Computed values

1. AsPd8Zn2 (space group Immm, No. 71): DFT (PBEsol) heat of formation -0.34 eV per atom
2. Al2InN3 (space group Cc, No. 9): DFT-LDA (remark: doubtful: it includes the strain energy of another functional's geometry) heat of formation -1.19 eV per atom
3. Al4TeS5 (space group Imm2): PET-OMat-S (machine-learned potential) heat of formation -0.97 eV per atom
4. HfO6Zr5 (space group P-62m, No. 189): MACE-MPA-0 (machine-learned potential) (remark: doubtful: it relaxed to a cell whose proportions differ from the given one's by over 8%) heat of formation -2.45 eV per atom
5. MnO8Sb2V (space group Cmmm, No. 65): HSE06 hybrid DFT (remark: doubtful: it includes the strain energy of another functional's geometry) heat of formation -1.77 eV per atom
6. In4Se3S (space group Pm): PET-MAD-S 1.6+D3(BJ) (machine-learned potential) heat of formation -0.69 eV per atom
7. Ba2Zn (space group I4/mcm, No. 140): SevenNet-l3i5 (machine-learned potential) heat of formation -0.14 eV per atom
8. EuIrPt (space group Imma, No. 74): mBEEF (remark: doubtful: it includes the strain energy of another functional's geometry) heat of formation -0.77 eV per atom
9. AlAsGaInP2 (space group C2, No. 5): HSE06 hybrid DFT heat of formation -0.49 eV per atom
10. AuClCsRb (space group R3m, No. 160): vdW-DF-cx (remark: doubtful: it includes the strain energy of another functional's geometry) heat of formation -1.22 eV per atom
11. Al3Ir2La (space group Cmcm, No. 63): DFT (PBEsol) heat of formation -0.81 eV per atom
12. AlPSe3 (space group R3), sheet, 1 layer: rVV10 heat of formation -0.27 eV per atom
13. CaPd2Sb (space group Pnma, No. 62): r²SCAN+SOC (remark: doubtful: it includes the strain energy of another functional's geometry) heat of formation -0.83 eV per atom
14. CaO4SnZn2 (space group Pmm2, No. 25): r2SCAN meta-GGA heat of formation -1.83 eV per atom
15. CSb2Ta2 (space group R-3m, No. 166): HSE06+D3(BJ) (remark: doubtful: it includes the strain energy of another functional's geometry) heat of formation -0.38 eV per atom
16. ruthenium monoboride (space group I41md, No. 109): r²SCAN+rVV10 (remark: doubtful: it includes the strain energy of another functional's geometry) heat of formation -0.26 eV per atom
17. AgCuPt12Zr2 (space group I4/mmm, No. 139): r2SCAN meta-GGA heat of formation -0.61 eV per atom
18. HfO4V (space group Pmmm, No. 47): r2SCAN meta-GGA heat of formation -3.09 eV per atom
19. Cu4InPd7 (space group P-1, No. 2): WC (remark: doubtful: it includes the strain energy of another functional's geometry) heat of formation -0.16 eV per atom
20. Rb2AgCoCl6 (space group P-3m1): PET-OMat-S (machine-learned potential) heat of formation -1.31 eV per atom
21. Au4Ca2MgSr (space group R-3m, No. 166): DFT (PBEsol) heat of formation -0.66 eV per atom
22. BiSn4Te5 (space group I4/m, No. 87): DFT-LDA (remark: doubtful: it includes the strain energy of another functional's geometry) heat of formation -0.23 eV per atom
23. AuCu2SiS4 (space group I-42m): HSE06 hybrid DFT (remark: doubtful: it includes the strain energy of another functional's geometry) heat of formation -0.38 eV per atom
24. AlAu4MgPd6 (space group Amm2, No. 38): PET-OMat-S (machine-learned potential) heat of formation -0.42 eV per atom
25. NbS2Te2W (space group Cm, No. 8): PET-OMat-S (machine-learned potential) (remark: doubtful: it includes the strain energy of another functional's geometry) heat of formation -0.60 eV per atom
26. CdMgO6Zn4 (space group C2/m, No. 12): MACE-MPA-0 (machine-learned potential) heat of formation -1.59 eV per atom
27. Ag6Au7 (space group R-3m, No. 166): r2SCAN meta-GGA heat of formation 0.00 eV per atom
28. Hf2PtS2Te4 (space group Cm, No. 8): PET-OMat-S (machine-learned potential) (remark: doubtful: it includes the strain energy of another functional's geometry) heat of formation -0.80 eV per atom
29. ordered BaMnAl0.5In2.5 (space group I4/mmm, No. 139): HSE06 hybrid DFT (remark: not the ground state; doubtful) heat of formation -0.06 eV per atom
30. CdSe3Sn5Te3 (space group P1, No. 1): BEEF-vdW (remark: doubtful: it includes the strain energy of another functional's geometry) heat of formation -0.36 eV per atom
31. Cu10Sn3 (space group P63/m, No. 176): SOGGA (remark: doubtful: it includes the strain energy of another functional's geometry) heat of formation -0.05 eV per atom
32. Ti3Ni4Ge2SnSi (space group Imm2): vdW-DF-cx (remark: doubtful: it includes the strain energy of another functional's geometry) heat of formation -0.54 eV per atom